Relaxed structures from a DFT study of V at the coincidence interface of Cu(111) with Ta-terminated WC-type TaN(0001)

They can include metastable forms and reference structures, such as a clean host or a free molecule. Learned potentials proposed many of the starting structures, and made any amorphous part.

A periodic cell (Cu83N27Ta36V, net moment 1.8 μB), relaxed in r2SCAN with the first 30 atoms held:
147
Lattice="7.5849 4.3791 0 -7.5849 4.3791 0 0 0 25.7241" pbc="T T T"
N 2.486 1.462 21.23
N -0.05 2.927 21.23
N 5.007 2.927 21.23
N -2.579 4.377 21.23
N 2.478 4.377 21.23
N 7.535 4.377 21.23
N -0.042 5.841 21.23
N 5.015 5.841 21.23
N 2.478 7.306 21.23
Ta -0.865 1.463 22.699
Ta -3.431 2.9 22.699
Ta 1.626 2.899 22.699
Ta -5.96 4.403 22.699
Ta -0.904 4.404 22.699
Ta 4.153 4.404 22.699
Ta -3.393 5.842 22.699
Ta 1.664 5.842 22.699
Ta -0.902 7.279 22.699
Cu -1.906 1.466 25.014
Cu 0.795 1.462 24.975
Cu -5.442 3.501 25.014
Cu -0.385 3.5 25.014
Cu 4.672 3.501 25.014
Cu -2.908 3.8 25.014
Cu 2.149 3.8 25.014
Cu -4.434 5.844 25.014
Cu -1.733 5.841 24.975
Cu 0.622 5.845 25.014
Cu 3.324 5.841 24.975
Cu -0.38 8.179 25.014
Cu -0.488 0.769 1.363
Cu -4.225 2.914 1.364
Cu -1.737 2.92 1.357
Cu 0.832 2.915 1.364
Cu 3.319 2.921 1.356
Cu -5.554 5.078 1.364
Cu -3.015 5.147 1.365
Cu -0.498 5.078 1.363
Cu 2.041 5.147 1.363
Cu 4.559 5.078 1.364
Cu -1.696 7.292 1.364
Cu 0.792 7.3 1.359
Cu -3 2.182 3.427
Cu -0.472 2.197 3.426
Cu 2.057 2.182 3.426
Cu -6.807 4.377 3.429
Cu -4.27 4.379 3.425
Cu -1.748 4.376 3.427
Cu 0.788 4.38 3.423
Cu 3.308 4.377 3.426
Cu 5.845 4.378 3.422
Cu -3.002 6.576 3.425
Cu -0.471 6.56 3.429
Cu 2.056 6.574 3.424
Cu -1.736 1.459 5.483
Cu 0.788 1.458 5.488
Cu -5.538 3.645 5.486
Cu -3.009 3.645 5.49
Cu 2.048 3.646 5.485
Cu -0.479 3.651 5.488
Cu 4.577 3.651 5.486
Cu -4.269 5.838 5.488
Cu -1.747 5.837 5.483
Cu 0.79 5.839 5.49
Cu 3.315 5.836 5.487
Cu -0.481 8.022 5.493
Cu 0.778 2.919 7.548
Cu 3.312 2.918 7.548
Cu -5.533 5.104 7.542
Cu -0.484 5.119 7.539
Cu 4.589 5.117 7.541
Cu -0.471 0.719 7.55
Cu -4.283 2.911 7.552
Cu -1.74 2.918 7.553
Cu -3.011 5.099 7.555
Cu 2.053 5.098 7.552
Cu -1.76 7.295 7.552
Cu 0.783 7.293 7.565
Cu -0.487 2.147 9.616
Cu -3.027 2.217 9.61
Cu 2.024 2.206 9.599
Cu -6.758 4.378 9.624
Cu -4.283 4.358 9.619
Cu -1.721 4.386 9.606
Cu 0.757 4.377 9.605
Cu 3.362 4.378 9.605
Cu 5.851 4.381 9.609
Cu -3.043 6.526 9.628
Cu 2.027 6.51 9.627
Cu -0.522 6.603 9.617
Cu -1.903 1.446 11.69
Cu -5.464 3.474 11.704
Cu -0.45 3.504 11.678
Cu 4.694 3.514 11.684
Cu -2.937 3.785 11.688
V 2.114 3.776 11.74
Cu -4.439 5.778 11.698
Cu -1.758 5.835 11.738
Cu 3.34 5.849 11.729
Cu 0.593 5.853 11.694
Cu -0.394 8.18 11.697
Cu 0.781 1.469 11.75
Ta -0.871 1.457 14.011
Ta -3.429 2.907 14.012
Ta -5.959 4.397 14.014
Ta -0.889 4.408 14.01
Ta 4.146 4.396 14.016
Ta 1.666 5.828 14.011
Ta -3.391 5.853 14.011
Ta -0.897 7.287 14.019
Ta 1.624 2.895 14.063
N 2.495 1.455 15.497
N -0.059 2.93 15.496
N 5.008 2.929 15.487
N -2.574 4.383 15.475
N 2.481 4.38 15.492
N 7.537 4.379 15.483
N -0.039 5.843 15.484
N 5.015 5.842 15.483
N 2.48 7.307 15.483
Ta -0.891 1.463 16.91
Ta -3.417 2.924 16.907
Ta 1.639 2.922 16.921
Ta -5.944 4.381 16.91
Ta -0.89 4.383 16.91
Ta 4.169 4.383 16.913
Ta -3.416 5.842 16.91
Ta 1.64 5.843 16.912
Ta -0.889 7.302 16.91
N 2.483 1.461 18.361
N -0.049 2.923 18.36
N 5.01 2.923 18.359
N -2.575 4.382 18.358
N 2.482 4.383 18.361
N 7.538 4.382 18.358
N -0.046 5.842 18.359
N 5.011 5.843 18.358
N 2.482 7.302 18.358
Ta -0.89 1.462 19.806
Ta -3.418 2.922 19.805
Ta 1.639 2.922 19.808
Ta -5.946 4.381 19.806
Ta -0.89 4.381 19.806
Ta 4.168 4.381 19.806
Ta -3.418 5.841 19.806
Ta 1.638 5.841 19.806
Ta -0.889 7.302 19.806

A periodic cell (Cu83N27Ta36V, net moment 2 μB), relaxed in r2SCAN with the first 30 atoms held:
147
Lattice="7.5849 4.3791 0 -7.5849 4.3791 0 0 0 25.7241" pbc="T T T"
N 2.486 1.462 21.23
N -0.05 2.927 21.23
N 5.007 2.927 21.23
N -2.579 4.377 21.23
N 2.478 4.377 21.23
N 7.535 4.377 21.23
N -0.042 5.841 21.23
N 5.015 5.841 21.23
N 2.478 7.306 21.23
Ta -0.865 1.463 22.699
Ta -3.431 2.9 22.699
Ta 1.626 2.899 22.699
Ta -5.96 4.403 22.699
Ta -0.904 4.404 22.699
Ta 4.153 4.404 22.699
Ta -3.393 5.842 22.699
Ta 1.664 5.842 22.699
Ta -0.902 7.279 22.699
Cu -1.906 1.466 25.014
Cu 0.795 1.462 24.975
Cu -5.442 3.501 25.014
Cu -0.385 3.5 25.014
Cu 4.672 3.501 25.014
Cu -2.908 3.8 25.014
Cu 2.149 3.8 25.014
Cu -4.434 5.844 25.014
Cu -1.733 5.841 24.975
Cu 0.622 5.845 25.014
Cu 3.324 5.841 24.975
Cu -0.38 8.179 25.014
Cu -0.481 0.771 1.363
Cu -4.218 2.916 1.363
Cu -1.731 2.922 1.357
Cu 0.838 2.915 1.363
Cu 3.326 2.922 1.356
Cu -5.549 5.08 1.364
Cu -3.009 5.15 1.364
Cu -0.491 5.08 1.365
Cu 2.046 5.149 1.363
Cu 4.565 5.079 1.364
Cu -1.69 7.295 1.364
Cu 0.798 7.301 1.357
Cu -2.989 2.185 3.426
Cu -0.462 2.2 3.425
Cu 2.069 2.185 3.426
Cu -6.795 4.379 3.426
Cu -4.258 4.383 3.421
Cu -1.738 4.38 3.428
Cu 0.799 4.381 3.421
Cu 3.319 4.38 3.427
Cu 5.857 4.382 3.421
Cu -2.989 6.578 3.427
Cu -0.46 6.564 3.427
Cu 2.068 6.578 3.425
Cu -1.724 1.463 5.486
Cu 0.802 1.461 5.481
Cu -5.519 3.653 5.486
Cu -2.996 3.65 5.485
Cu -0.464 3.654 5.488
Cu 2.065 3.65 5.487
Cu 4.596 3.657 5.484
Cu -4.251 5.842 5.487
Cu -1.726 5.841 5.49
Cu 0.807 5.838 5.483
Cu 3.331 5.84 5.489
Cu -0.463 8.028 5.488
Cu -0.454 0.726 7.545
Cu -1.732 2.926 7.546
Cu 0.797 2.921 7.545
Cu 3.341 2.928 7.545
Cu -5.512 5.118 7.544
Cu -2.989 5.107 7.55
Cu -0.453 5.113 7.549
Cu -1.728 7.305 7.55
Cu 0.806 7.292 7.545
Cu -4.263 2.922 7.555
Cu 2.075 5.101 7.555
Cu 4.605 5.121 7.555
Cu -3.017 2.229 9.62
Cu -0.479 2.163 9.599
Cu 2.057 2.225 9.596
Cu -6.742 4.377 9.597
Cu -4.257 4.385 9.621
Cu -1.693 4.39 9.608
Cu 0.808 4.371 9.621
Cu 3.382 4.389 9.621
Cu 5.872 4.385 9.622
Cu -2.991 6.543 9.608
Cu 2.054 6.527 9.621
Cu -0.48 6.59 9.607
Cu -1.89 1.461 11.689
Cu -5.428 3.506 11.694
Cu -0.408 3.549 11.673
Cu 4.695 3.519 11.693
Cu -2.913 3.794 11.691
Cu 2.159 3.793 11.694
Cu -1.721 5.841 11.738
Cu 0.646 5.825 11.685
Cu 3.334 5.84 11.738
Cu -4.36 5.85 11.665
Cu -0.386 8.118 11.672
V 0.808 1.46 11.802
Ta -0.874 1.459 14.029
Ta -3.434 2.896 14.017
Ta 1.626 2.909 14.03
Ta -5.953 4.397 14.03
Ta -0.905 4.405 14.013
Ta 4.149 4.407 14.017
Ta -3.392 5.841 14.011
Ta 1.667 5.842 14.016
Ta -0.906 7.279 14.012
N 2.486 1.463 15.487
N -0.052 2.928 15.488
N 5.006 2.925 15.483
N -2.578 4.379 15.483
N 2.48 4.381 15.489
N 7.533 4.376 15.488
N -0.046 5.842 15.482
N 5.008 5.842 15.489
N 2.479 7.302 15.489
Ta -0.892 1.462 16.915
Ta -3.419 2.923 16.911
Ta 1.638 2.923 16.915
Ta -5.947 4.381 16.915
Ta -0.891 4.382 16.911
Ta 4.166 4.381 16.911
Ta -3.419 5.841 16.91
Ta 1.636 5.841 16.911
Ta -0.891 7.301 16.91
N 2.481 1.462 18.359
N -0.049 2.923 18.359
N 5.009 2.922 18.358
N -2.576 4.382 18.358
N 2.48 4.382 18.358
N 7.536 4.381 18.359
N -0.048 5.842 18.358
N 5.008 5.841 18.358
N 2.48 7.301 18.358
Ta -0.891 1.462 19.807
Ta -3.418 2.922 19.806
Ta 1.638 2.922 19.807
Ta -5.947 4.381 19.807
Ta -0.89 4.381 19.806
Ta 4.167 4.381 19.806
Ta -3.419 5.841 19.806
Ta 1.637 5.841 19.806
Ta -0.89 7.301 19.806

A periodic cell (Cu83N27Ta36V, net moment 2.3 μB), relaxed in r2SCAN with the first 30 atoms held:
147
Lattice="7.5849 4.3791 0 -7.5849 4.3791 0 0 0 25.7241" pbc="T T T"
N 2.486 1.462 21.23
N -0.05 2.927 21.23
N 5.007 2.927 21.23
N -2.579 4.377 21.23
N 2.478 4.377 21.23
N 7.535 4.377 21.23
N -0.042 5.841 21.23
N 5.015 5.841 21.23
N 2.478 7.306 21.23
Ta -0.865 1.463 22.699
Ta -3.431 2.9 22.699
Ta 1.626 2.899 22.699
Ta -5.96 4.403 22.699
Ta -0.904 4.404 22.699
Ta 4.153 4.404 22.699
Ta -3.393 5.842 22.699
Ta 1.664 5.842 22.699
Ta -0.902 7.279 22.699
Cu -1.906 1.466 25.014
Cu 0.795 1.462 24.975
Cu -5.442 3.501 25.014
Cu -0.385 3.5 25.014
Cu 4.672 3.501 25.014
Cu -2.908 3.8 25.014
Cu 2.149 3.8 25.014
Cu -4.434 5.844 25.014
Cu -1.733 5.841 24.975
Cu 0.622 5.845 25.014
Cu 3.324 5.841 24.975
Cu -0.38 8.179 25.014
Cu -0.482 0.77 1.365
Cu -4.22 2.915 1.363
Cu -1.734 2.923 1.356
Cu 0.837 2.916 1.363
Cu 3.325 2.92 1.355
Cu -5.551 5.081 1.364
Cu -3.009 5.15 1.363
Cu -0.493 5.08 1.365
Cu 4.564 5.081 1.365
Cu 2.046 5.15 1.364
Cu -1.692 7.295 1.365
Cu 0.798 7.303 1.355
Cu -2.992 2.184 3.428
Cu -0.468 2.203 3.421
Cu 2.064 2.186 3.427
Cu -6.797 4.381 3.429
Cu -4.261 4.383 3.417
Cu -1.739 4.381 3.428
Cu 0.796 4.382 3.426
Cu 3.316 4.375 3.422
Cu 5.853 4.383 3.426
Cu -2.991 6.578 3.427
Cu -0.457 6.567 3.422
Cu 2.065 6.577 3.427
Cu -1.73 1.466 5.492
Cu 0.788 1.47 5.478
Cu 2.061 3.647 5.494
Cu -5.522 3.654 5.482
Cu -2.995 3.651 5.481
Cu -0.469 3.658 5.494
Cu 4.59 3.65 5.493
Cu -4.256 5.842 5.48
Cu -1.717 5.848 5.478
Cu 0.806 5.844 5.493
Cu 3.328 5.829 5.478
Cu -0.463 8.032 5.493
Cu -4.262 2.906 7.529
Cu -5.532 5.127 7.529
Cu -2.974 5.116 7.529
Cu -0.468 0.734 7.553
Cu -1.738 2.93 7.563
Cu 0.784 2.927 7.556
Cu 3.327 2.912 7.563
Cu -0.452 5.125 7.557
Cu 2.069 5.097 7.556
Cu 4.595 5.109 7.553
Cu -1.727 7.307 7.553
Cu 0.811 7.307 7.564
Cu -3.003 2.193 9.618
Cu -0.479 2.16 9.624
Cu 2.027 2.241 9.627
Cu -6.78 4.39 9.619
V -4.258 4.382 9.627
Cu -1.67 4.389 9.627
Cu 0.799 4.382 9.633
Cu 3.364 4.385 9.624
Cu 5.856 4.382 9.628
Cu 2.04 6.516 9.628
Cu -2.988 6.563 9.62
Cu -0.486 6.601 9.624
Cu 0.799 1.443 11.736
Cu -1.887 1.456 11.698
Cu -5.45 3.484 11.726
Cu -0.358 3.495 11.712
Cu 4.677 3.519 11.7
Cu -2.881 3.797 11.726
Cu 2.147 3.823 11.711
Cu 0.609 5.828 11.71
Cu -4.44 5.867 11.724
Cu -1.748 5.852 11.736
Cu 3.344 5.854 11.736
Cu -0.39 8.17 11.699
Ta -0.864 1.467 14.014
Ta -3.436 2.896 14.02
Ta 1.624 2.901 14.021
Ta -5.961 4.41 14.021
Ta -0.902 4.404 14.022
Ta 4.148 4.401 14.015
Ta -3.387 5.839 14.021
Ta 1.664 5.839 14.021
Ta -0.899 7.275 14.014
N 2.488 1.464 15.489
N -0.052 2.928 15.488
N 5.007 2.925 15.484
N -2.578 4.375 15.489
N 2.477 4.375 15.489
N 7.536 4.379 15.485
N -0.041 5.842 15.488
N 5.012 5.841 15.485
N 2.475 7.306 15.489
Ta -0.892 1.462 16.91
Ta -3.419 2.922 16.912
Ta 1.638 2.922 16.912
Ta -5.946 4.381 16.912
Ta -0.89 4.381 16.912
Ta 4.167 4.38 16.91
Ta -3.419 5.841 16.912
Ta 1.637 5.841 16.912
Ta -0.89 7.302 16.91
N 2.481 1.462 18.359
N -0.048 2.922 18.359
N 5.009 2.922 18.358
N -2.576 4.381 18.359
N 2.481 4.381 18.359
N 7.537 4.381 18.358
N -0.047 5.842 18.359
N 5.01 5.841 18.358
N 2.481 7.301 18.36
Ta -0.891 1.462 19.806
Ta -3.418 2.922 19.806
Ta 1.638 2.922 19.806
Ta -5.947 4.381 19.806
Ta -0.89 4.381 19.806
Ta 4.167 4.381 19.806
Ta -3.419 5.841 19.806
Ta 1.638 5.841 19.806
Ta -0.89 7.301 19.806

A periodic cell (Cu83N27Ta36V, net moment 2.4 μB), relaxed in r2SCAN with the first 30 atoms held:
147
Lattice="7.5849 4.3791 0 -7.5849 4.3791 0 0 0 25.7241" pbc="T T T"
N 2.486 1.462 21.23
N -0.05 2.927 21.23
N 5.007 2.927 21.23
N -2.579 4.377 21.23
N 2.478 4.377 21.23
N 7.535 4.377 21.23
N -0.042 5.841 21.23
N 5.015 5.841 21.23
N 2.478 7.306 21.23
Ta -0.865 1.463 22.699
Ta -3.431 2.9 22.699
Ta 1.626 2.899 22.699
Ta -5.96 4.403 22.699
Ta -0.904 4.404 22.699
Ta 4.153 4.404 22.699
Ta -3.393 5.842 22.699
Ta 1.664 5.842 22.699
Ta -0.902 7.279 22.699
Cu -1.906 1.466 25.014
Cu 0.795 1.462 24.975
Cu -5.442 3.501 25.014
Cu -0.385 3.5 25.014
Cu 4.672 3.501 25.014
Cu -2.908 3.8 25.014
Cu 2.149 3.8 25.014
Cu -4.434 5.844 25.014
Cu -1.733 5.841 24.975
Cu 0.622 5.845 25.014
Cu 3.324 5.841 24.975
Cu -0.38 8.179 25.014
Cu -0.487 0.762 1.362
Cu -4.226 2.906 1.363
Cu -1.738 2.912 1.357
Cu 0.83 2.907 1.363
Cu 3.319 2.914 1.356
Cu -5.556 5.069 1.363
Cu -3.019 5.141 1.362
Cu -0.499 5.07 1.363
Cu 2.039 5.138 1.362
Cu 4.558 5.07 1.363
Cu -1.698 7.284 1.363
Cu 0.79 7.292 1.357
Cu -3.003 2.166 3.428
Cu -0.476 2.181 3.426
Cu 2.054 2.166 3.42
Cu -6.808 4.36 3.426
Cu -4.272 4.362 3.421
Cu -1.756 4.363 3.422
Cu 0.783 4.364 3.422
Cu 3.306 4.362 3.426
Cu 5.846 4.366 3.416
Cu -0.474 6.545 3.428
Cu -3.003 6.56 3.425
Cu 2.054 6.555 3.421
Cu -1.739 1.437 5.489
Cu 0.783 1.435 5.481
Cu -5.539 3.615 5.477
Cu -3.015 3.623 5.491
Cu -0.492 3.633 5.477
Cu 2.045 3.622 5.48
Cu 4.585 3.633 5.475
Cu -4.272 5.814 5.479
Cu -1.75 5.816 5.489
Cu 0.786 5.811 5.49
Cu 3.311 5.81 5.492
Cu -0.48 8.003 5.491
Cu 0.754 2.895 7.53
Cu 3.326 2.894 7.527
Cu -5.538 5.067 7.529
Cu -0.491 5.085 7.547
Cu 4.584 5.086 7.549
Cu -0.474 0.692 7.559
Cu -4.289 2.877 7.554
Cu -1.758 2.89 7.554
Cu -3.021 5.07 7.556
Cu 2.045 5.055 7.558
Cu -1.749 7.269 7.551
Cu 0.781 7.254 7.554
Cu -0.534 2.108 9.623
Cu -3.041 2.174 9.622
V 2.023 2.179 9.628
Cu -6.785 4.319 9.615
Cu -4.279 4.312 9.631
Cu -1.715 4.341 9.616
Cu 5.818 4.333 9.626
Cu 0.747 4.363 9.627
Cu 3.352 4.364 9.618
Cu -3.008 6.482 9.62
Cu 2.022 6.485 9.625
Cu -0.515 6.553 9.622
Cu -1.938 1.386 11.717
Cu -0.404 3.445 11.71
Cu 4.596 3.436 11.702
Cu -5.498 3.451 11.705
Cu -2.928 3.734 11.678
Cu 2.107 3.78 11.704
Cu -1.777 5.791 11.745
Cu 0.575 5.788 11.722
Cu 3.298 5.812 11.742
Cu -0.442 8.12 11.671
Cu 0.747 1.389 11.757
Cu -4.474 5.725 11.754
Ta -0.87 1.473 14.029
Ta -3.432 2.906 14.015
Ta 1.627 2.898 14.011
Ta -5.95 4.412 14.022
Ta -0.898 4.41 14.017
Ta 4.161 4.413 14.018
Ta 1.664 5.849 14.021
Ta -3.387 5.852 14.037
Ta -0.901 7.283 14.011
N 2.49 1.467 15.492
N -0.048 2.933 15.486
N 5.01 2.934 15.49
N -2.576 4.383 15.491
N 2.48 4.382 15.484
N 7.537 4.383 15.487
N -0.04 5.847 15.486
N 5.015 5.848 15.49
N 2.48 7.312 15.489
Ta -0.889 1.466 16.913
Ta -3.416 2.927 16.912
Ta 1.64 2.926 16.911
Ta -5.945 4.385 16.913
Ta -0.888 4.385 16.912
Ta 4.168 4.386 16.912
Ta -3.417 5.846 16.916
Ta 1.64 5.845 16.911
Ta -0.887 7.306 16.91
N 2.482 1.466 18.36
N -0.046 2.925 18.359
N 5.011 2.926 18.36
N -2.575 4.383 18.36
N 2.482 4.384 18.359
N 7.538 4.384 18.359
N -0.046 5.845 18.358
N 5.01 5.845 18.36
N 2.482 7.304 18.359
Ta -0.89 1.464 19.807
Ta -3.418 2.923 19.807
Ta 1.639 2.924 19.806
Ta -5.946 4.382 19.807
Ta -0.889 4.382 19.806
Ta 4.167 4.382 19.806
Ta -3.418 5.843 19.807
Ta 1.638 5.842 19.806
Ta -0.889 7.303 19.806

A periodic cell (Cu84N27Ta36V, net moment 1.7 μB), relaxed in r2SCAN with the first 30 atoms held:
148
Lattice="7.5849 4.3791 0 -7.5849 4.3791 0 0 0 25.7241" pbc="T T T"
N 2.486 1.462 21.23
N -0.05 2.927 21.23
N 5.007 2.927 21.23
N -2.579 4.377 21.23
N 2.478 4.377 21.23
N 7.535 4.377 21.23
N -0.042 5.841 21.23
N 5.015 5.841 21.23
N 2.478 7.306 21.23
Ta -0.865 1.463 22.699
Ta -3.431 2.9 22.699
Ta 1.626 2.899 22.699
Ta -5.96 4.403 22.699
Ta -0.904 4.404 22.699
Ta 4.153 4.404 22.699
Ta -3.393 5.842 22.699
Ta 1.664 5.842 22.699
Ta -0.902 7.279 22.699
Cu -1.906 1.466 25.014
Cu 0.795 1.462 24.975
Cu -5.442 3.501 25.014
Cu -0.385 3.5 25.014
Cu 4.672 3.501 25.014
Cu -2.908 3.8 25.014
Cu 2.149 3.8 25.014
Cu -4.434 5.844 25.014
Cu -1.733 5.841 24.975
Cu 0.622 5.845 25.014
Cu 3.324 5.841 24.975
Cu -0.38 8.179 25.014
Cu -0.493 0.766 1.35
Cu -4.229 2.909 1.348
Cu -1.739 2.917 1.342
Cu 0.828 2.91 1.35
Cu 3.315 2.914 1.339
Cu -3.024 5.144 1.348
Cu -0.503 5.073 1.348
Cu 4.554 5.071 1.35
Cu 0.787 7.296 1.345
Cu -5.562 5.073 1.351
Cu 2.037 5.145 1.352
Cu -1.698 7.287 1.352
Cu -3.007 2.172 3.392
Cu -0.48 2.189 3.399
Cu 2.046 2.176 3.399
Cu -6.818 4.369 3.406
Cu -4.284 4.37 3.393
Cu -1.759 4.37 3.394
Cu 0.781 4.375 3.396
Cu 3.303 4.363 3.397
Cu 5.838 4.365 3.398
Cu -3.011 6.564 3.397
Cu -0.477 6.551 3.406
Cu 2.048 6.57 3.404
Cu -1.753 1.44 5.438
Cu 0.769 1.451 5.449
Cu -3.027 3.635 5.432
Cu -0.489 3.645 5.437
Cu -4.294 5.827 5.444
Cu -1.755 5.824 5.443
Cu 3.306 5.815 5.432
Cu -5.56 3.642 5.46
Cu 2.04 3.64 5.451
Cu 4.569 3.623 5.452
Cu 0.785 5.831 5.463
Cu -0.491 8.005 5.466
Cu -0.487 0.702 7.497
Cu -4.303 2.878 7.458
Cu -1.759 2.903 7.457
Cu 0.778 2.919 7.487
Cu 3.292 2.897 7.517
Cu -5.569 5.105 7.516
Cu -3.041 5.102 7.466
Cu -0.494 5.117 7.49
Cu 2.047 5.093 7.521
Cu 4.562 5.062 7.476
Cu -1.764 7.266 7.529
Cu 0.767 7.283 7.561
Cu -3.028 2.11 9.45
Cu -0.469 2.19 9.482
Cu -4.282 4.284 9.467
Cu -1.8 4.389 9.458
Cu 0.72 4.396 9.523
Cu 5.843 4.373 9.533
Cu 2.035 2.193 9.611
Cu 3.29 4.328 9.592
Cu -6.753 4.385 9.632
Cu -3.074 6.539 9.611
Cu 2.014 6.489 9.624
Cu -0.555 6.601 9.639
Cu -1.565 1.511 11.517
Cu -3.038 3.407 11.453
Cu -0.689 3.79 11.498
Cu 0.814 2.09 11.743
Cu 3.77 5.472 11.708
Cu -2.293 5.597 11.732
Cu 3.312 2.964 11.761
Cu 5.526 3.548 11.793
Cu 1.619 4.493 11.784
V -4.817 5.077 11.768
Cu -0.011 6.147 11.917
Cu 2.171 7.158 11.901
Cu 0.187 8.571 11.923
Ta -0.871 1.45 13.997
Ta -3.431 2.922 13.982
Ta 1.653 2.918 14.046
Ta -0.873 4.407 13.995
Ta 4.169 4.379 14.04
Ta -3.428 5.867 14.041
Ta -5.942 4.387 14.074
Ta 1.642 5.832 14.069
Ta -0.885 7.303 14.072
N 2.487 1.467 15.511
N -0.042 2.925 15.483
N 5.011 2.933 15.514
N -2.573 4.385 15.478
N 2.487 4.38 15.511
N 7.531 4.387 15.512
N -0.043 5.84 15.505
N 5.013 5.847 15.476
N 2.491 7.301 15.503
Ta -0.889 1.468 16.911
Ta -3.411 2.924 16.908
Ta 1.639 2.925 16.926
Ta -5.944 4.383 16.933
Ta -0.889 4.381 16.91
Ta 4.171 4.386 16.923
Ta -3.414 5.842 16.924
Ta 1.643 5.842 16.93
Ta -0.889 7.303 16.932
N 2.484 1.464 18.37
N -0.048 2.924 18.363
N 5.01 2.924 18.37
N -2.573 4.381 18.361
N 2.484 4.382 18.37
N 7.538 4.385 18.368
N -0.046 5.84 18.369
N 5.013 5.845 18.361
N 2.486 7.303 18.367
Ta -0.89 1.463 19.809
Ta -3.416 2.923 19.808
Ta 1.639 2.923 19.811
Ta -5.945 4.382 19.813
Ta -0.889 4.381 19.808
Ta 4.168 4.382 19.811
Ta -3.417 5.841 19.811
Ta 1.639 5.842 19.812
Ta -0.889 7.302 19.813

A periodic cell (Cu84N27Ta36), relaxed in r2SCAN with the first 30 atoms held:
147
Lattice="7.5849 4.3791 0 -7.5849 4.3791 0 0 0 25.7241" pbc="T T T"
N 2.486 1.462 21.23
N -0.05 2.927 21.23
N 5.007 2.927 21.23
N -2.579 4.377 21.23
N 2.478 4.377 21.23
N 7.535 4.377 21.23
N -0.042 5.841 21.23
N 5.015 5.841 21.23
N 2.478 7.306 21.23
Ta -0.865 1.463 22.699
Ta -3.431 2.9 22.699
Ta 1.626 2.899 22.699
Ta -5.96 4.403 22.699
Ta -0.904 4.404 22.699
Ta 4.153 4.404 22.699
Ta -3.393 5.842 22.699
Ta 1.664 5.842 22.699
Ta -0.902 7.279 22.699
Cu -1.906 1.466 25.014
Cu 0.795 1.462 24.975
Cu -5.442 3.501 25.014
Cu -0.385 3.5 25.014
Cu 4.672 3.501 25.014
Cu -2.908 3.8 25.014
Cu 2.149 3.8 25.014
Cu -4.434 5.844 25.014
Cu -1.733 5.841 24.975
Cu 0.622 5.845 25.014
Cu 3.324 5.841 24.975
Cu -0.38 8.179 25.014
Cu -0.482 0.77 1.366
Cu -4.22 2.916 1.366
Cu -1.732 2.922 1.36
Cu 0.837 2.916 1.366
Cu 3.325 2.922 1.36
Cu -5.549 5.08 1.367
Cu -3.01 5.15 1.366
Cu -0.492 5.08 1.367
Cu 2.046 5.15 1.366
Cu 4.564 5.08 1.368
Cu -1.692 7.295 1.366
Cu 0.797 7.302 1.36
Cu -2.991 2.185 3.432
Cu -0.463 2.199 3.432
Cu 2.066 2.185 3.432
Cu -6.797 4.38 3.433
Cu -4.26 4.382 3.428
Cu -1.74 4.38 3.433
Cu 0.797 4.382 3.428
Cu 3.317 4.38 3.433
Cu 5.853 4.382 3.428
Cu -2.992 6.579 3.432
Cu -0.463 6.564 3.432
Cu 2.065 6.579 3.432
Cu -1.726 1.463 5.495
Cu 0.799 1.462 5.495
Cu -2.996 3.65 5.496
Cu 2.061 3.65 5.496
Cu -5.523 3.655 5.495
Cu -0.467 3.655 5.495
Cu 4.59 3.655 5.495
Cu -4.255 5.842 5.495
Cu -1.729 5.841 5.495
Cu 0.802 5.842 5.495
Cu 3.328 5.841 5.495
Cu -0.467 8.029 5.496
Cu -0.46 0.726 7.559
Cu -4.264 2.923 7.559
Cu -1.728 2.924 7.563
Cu 0.792 2.923 7.559
Cu 3.329 2.924 7.563
Cu -5.514 5.119 7.558
Cu -2.988 5.105 7.559
Cu -0.458 5.119 7.558
Cu 2.069 5.105 7.559
Cu 4.599 5.119 7.558
Cu -1.736 7.303 7.559
Cu 0.8 7.303 7.563
Cu -3.017 2.224 9.624
Cu -0.478 2.155 9.625
Cu 2.039 2.224 9.624
Cu -6.744 4.389 9.623
Cu -4.255 4.382 9.631
Cu -1.688 4.389 9.623
Cu 0.801 4.382 9.631
Cu 3.369 4.388 9.623
Cu 5.858 4.382 9.631
Cu -3.006 6.534 9.625
Cu 2.05 6.535 9.624
Cu -0.489 6.603 9.624
Cu -1.901 1.458 11.699
Cu 0.8 1.464 11.741
Cu -5.429 3.505 11.702
Cu -0.373 3.505 11.702
Cu 4.684 3.505 11.702
Cu -2.905 3.802 11.701
Cu 2.151 3.802 11.701
Cu -4.429 5.838 11.699
Cu -1.728 5.843 11.741
Cu 0.628 5.838 11.699
Cu 3.328 5.843 11.741
Cu -0.377 8.181 11.701
Ta -0.864 1.461 14.015
Ta -3.432 2.899 14.015
Ta 1.624 2.9 14.015
Ta -5.96 4.404 14.016
Ta -0.903 4.404 14.016
Ta 4.154 4.404 14.016
Ta -3.392 5.84 14.015
Ta 1.664 5.84 14.015
Ta -0.904 7.279 14.015
N 2.486 1.462 15.485
N -0.051 2.927 15.485
N 5.006 2.927 15.485
N -2.579 4.377 15.485
N 2.478 4.377 15.485
N 7.534 4.377 15.485
N -0.042 5.841 15.485
N 5.014 5.841 15.485
N 2.478 7.306 15.485
Ta -0.891 1.462 16.909
Ta -3.418 2.922 16.909
Ta 1.638 2.922 16.909
Ta -5.947 4.381 16.909
Ta -0.89 4.381 16.909
Ta 4.167 4.381 16.909
Ta -3.419 5.841 16.909
Ta 1.638 5.841 16.909
Ta -0.89 7.301 16.909
N 2.481 1.462 18.357
N -0.048 2.922 18.357
N 5.009 2.922 18.357
N -2.576 4.381 18.357
N 2.481 4.381 18.357
N 7.537 4.381 18.357
N -0.047 5.841 18.357
N 5.01 5.841 18.357
N 2.481 7.301 18.357
Ta -0.891 1.462 19.805
Ta -3.418 2.922 19.805
Ta 1.638 2.922 19.805
Ta -5.946 4.381 19.805
Ta -0.89 4.381 19.805
Ta 4.167 4.381 19.805
Ta -3.419 5.841 19.805
Ta 1.638 5.841 19.805
Ta -0.89 7.301 19.805
